kieserite-type H2MgO5Se [C2/c] by DFT-PBE => average distance from Mg to its 6 nearest neighbors 2.118 Å